Simulation summary

r2SCAN+U+rVV10 run on CaFe2I8 (C2/m) finished: nearest neighbours (Fe–I) = 2.51 Å, nearest neighbours (Ca–I) = 3.11 Å
r2SCAN+rVV10 run on Ba2HfSe3S (Immm) finished: nearest neighbours (Hf–S) = 2.47 Å, nearest neighbours (Hf–Se) = 2.57 Å, nearest neighbours (Ba–Se) = 3.20 Å
r2SCAN run on CaAu3Sb (P21/c) finished: nearest neighbours (Au–Sb) = 2.77 Å, nearest neighbours (Ca–Au) = 2.98 Å
r2SCAN run on Li2SmSbSe4 (P2/m) finished: nearest neighbours (Li–Se) = 2.84 Å, nearest neighbours (Sb–Se) = 2.87 Å, nearest neighbours (Sm–Se) = 2.91 Å
r2SCAN run on MgPt7As2 (I4/mmm) finished: nearest neighbours (Pt–As) = 2.51 Å, nearest neighbours (Mg–Pt) = 2.79 Å
r2SCAN run on NaNb13O33 (C2/m) finished: nearest neighbours (Nb–O) = 1.76 Å, nearest neighbours (Na–O) = 2.55 Å
r2SCAN+rVV10 run on Cd(N2H5)2(SO4)2 (P-1) finished: nearest neighbours (N–H) = 1.02 Å, nearest neighbours (S–O) = 1.48 Å, nearest neighbours (Cd–O) = 2.30 Å
r2SCAN+rVV10 run on LiSnN (C2/m) finished: nearest neighbours (Li–N) = 2.06 Å, nearest neighbours (Sn–N) = 2.18 Å